crystal; system; method; remark; result
HCOO adsorbed on Ru(0001) already carrying 5.9 CH3 adsorbates per square nanometre; lateral cell area: 1.02 nm²; rev-vdW-DF2; this method missed its lab check on clean surfaces; "formation energy (against H2O(g), CH4(g) and H2(g)) 0.50 eV; change in adsorption energy from the clean surface (positive if weaker) -0.18 eV"
oxygen vacancy near the interface between Al2O3 and As-terminated In0.5Ga0.5As(001); 1.3 Å into the amorphous Al2O3 from interface 2, the lower As-terminated (001) face of In0.5Ga0.5As against Al2O3, at a site bonded to 3 Al, Fermi level at the VBM of In0.5Ga0.5As, against O2 molecules; HSE06; "one site in one model; includes a wider rearrangement of the stack; not converged with the cell's size; not checked against measurements"; formation energy (charge 0) 5.36 eV
CH3CHI adsorbed on Ir(111) precovered with 3.1 acac per nm²; 1.61 nm² cell, acac: acetylacetonate; rev-vdW-DF2; "this method missed its lab check on clean surfaces; the layer rearranges into a higher form than its reference, and a lower one may exist; the layer has a lower arrangement that the search missed; the search may have missed a lower arrangement of the layer"; formation energy (against CH4(g), HI(g) and H2(g)) 1.91 eV
O_i in the interfacial region of HfO2 on Si(001); 0.9 Å into the Si from interface 2, the lower (001) face of Si against HfO2, bonded to 2 Si at charge 0, bonded to 2 Si at charge -2, Fermi level at the VBM of Si, against O2 molecules; HISS; "one site in one model; the defect moves or rebonds away from this site; not checked against measurements"; formation energy (charge -2) -0.12 eV
atomic Si adsorbed on Si-terminated NiSi2(111) precovered with 15.6 Si per nm²; lateral cell area: 1.15 nm²; r2SCAN+rVV10//rev-vdW-DF2; "the same calculation in rev-vdW-DF2 missed its lab check on clean surfaces; the surface itself rearranges"; "formation energy (against SiH4(g) and H2(g)) 1.08 eV; change in adsorption energy from the clean surface (positive if weaker) 1.07 eV"
As_In near the interface of HfO2 on InAs(001) with In termination; 0.1 Å into the amorphous HfO2 from interface 2, the lower cation-terminated (001) face of InAs against HfO2, at a site bonded to 2 As + 3 O, Fermi level at the VBM of InAs, against grey As and tetragonal In; HISS; "one site in one model; includes a wider rearrangement of the stack; a hybrid's energy for a metal is a doubtful reference; not checked against measurements"; formation energy (charge 0) 0.69 eV
CH3CH(CH3)NH on Co/Si-terminated CoSi2(110); -; rev-vdW-DF2; this method missed its lab check; formation energy (against CH4(g), NH3(g) and H2(g)) 0.64 eV
CH3CCHCCH3 adsorbed on Al/Cu-terminated θ-CuAl2(101); -; r2SCAN+rVV10//rev-vdW-DF2; "the same calculation in rev-vdW-DF2 missed its lab check; the surface itself rearranges"; formation energy (against CH4(g) and H2(g)) 5.49 eV
SiH3SiHSiH3 adsorbed on the PF3-precovered (2.6 nm⁻²), Ni/Si-terminated NiSi(111) surface; lateral cell area: 1.16 nm²; optB88-vdW//rev-vdW-DF2; the same calculation in rev-vdW-DF2 missed its lab check on clean surfaces; "formation energy (against SiH4(g) and H2(g)) -0.92 eV; change in adsorption energy from the clean surface (positive if weaker) 0.28 eV"
cyclo-CH2CH2CH2CH2CH2CH adsorbed on Rh(100); -; rev-vdW-DF2; this method missed its lab check; formation energy (against CH4(g) and H2(g)) 3.54 eV
Si/Ti-terminated Ti5Si3(0001) with adsorbed cyclo-CCCHCHCHCH; -; optB88-vdW//rev-vdW-DF2; "the same calculation in rev-vdW-DF2 missed its lab check; the program warned about an electronic state"; formation energy (against CH4(g) and H2(g)) 4.82 eV
interstitial O near the interface of SiO2 on Si(111); 2.5 Å into the Si from interface 2, bonded to 2 Si at charge 0, Fermi level at the VBM of Si, against O2 molecules; HSE06; "one site in one model; not checked against measurements"; formation energy (charge 0) -2.79 eV